DFT results

r2SCAN+U+rVV10 predicts that RbYVBr6 [P-31c] has an electron effective mass m* of 10.00 m_0.
r2SCAN predicts that triclinic PdAuF₅ [P-1] has an electron effective mass m* of 4.20 m_0.